Calculated properties

rock-salt CaS in Fm-3m | PBE | mean electron effective mass 0.43 electron masses
AlAs, -3% strain along the [111] axis, no transverse cell relaxation | PBE | mean electron effective mass 0.32 electron masses [measured: unstrained AlAs (zincblende, F-43m): electron mass 0.35 m_e (300 K)]
As2CaZn2 in P-3m1, #164, at 2 GPa | PBE | mean electron effective mass 0.22 electron masses
BeS2Zn in P-4m2, #115 | r2SCAN | mean electron effective mass 0.41 electron masses
AlN, +2% isotropic strain within the (0001) plane | WC | mean electron effective mass 0.29 electron masses
c-AsB, (001) in-plane biaxial strain of +3%, no out-of-plane cell relaxation | WC | mean electron effective mass 0.30 electron masses
Sn2GeSi in P-4m2 | MS2 (remark: doubtful) | mean electron effective mass 0.11 electron masses
beta-Li3N in P6_3/mmc, #194 | PBEsol | mean electron effective mass 0.33 electron masses
N2SiZn in R-3m, #166, +1.6% isotropic strain within the (0001) plane | LDA (remark: doubtful) | mean electron effective mass 0.43 electron masses
B1 MgS | PBE | mean electron effective mass 0.35 electron masses
tetragonal rutile O2Sn, -1.5% isotropic strain within the (001) plane | MS2 | mean electron effective mass 0.19 electron masses [measured: unstrained O2Sn (P42/mnm): electron mass 0.3 m_e (density-of-states)]
In2Na2SSe3 in Cm, #8 | LDA (remark: doubtful) | mean electron effective mass 0.34 electron masses
CaMoO4 in I4_1/a, #88, in the SrMoO4 lattice | PBEsol | mean electron effective mass 2.28 electron masses
strontiofluorite (F2Sr), +1.5% isotropic strain within the (110) plane | WC | mean electron effective mass 0.51 electron masses
F2Hg in Fm-3m, #225 | PBEsol | mean electron effective mass 0.26 electron masses
wurtzite CdS in P63mc | LDA | mean electron effective mass 0.11 electron masses [measured: electron mass 0.2 m_e (at Γ)]
Al2N3Sc in I-4m2, #119 | LDA | mean electron effective mass 0.46 electron masses
CaO, +1.6% strain applied along the [111] axis | PBEsol | mean electron effective mass 0.55 electron masses [measured: unstrained CaO (phase not stated): electron mass 0.5 m_e (700 K, Hall mobility)]
rock-salt SrTe in Fm-3m, #225, -0.8% isotropic strain within the (001) plane | WC (remark: doubtful) | mean electron effective mass 0.33 electron masses
trigonal FOY | LDA | mean electron effective mass 1.33 electron masses
K2Te in Fm-3m, +2% biaxial strain in the (001) plane | PBE | mean electron effective mass 0.29 electron masses
BInPSb in R3m, #160, +1.5% isotropic strain within the (0001) plane | PBEsol | mean electron effective mass 0.21 electron masses
zinc-blende BeS in F-43m, +1.6% uniaxial strain along [111] | r2SCAN | mean electron effective mass 0.37 electron masses
Ga2InP3 in I-4m2, #119 | r2SCAN | mean electron effective mass 0.15 electron masses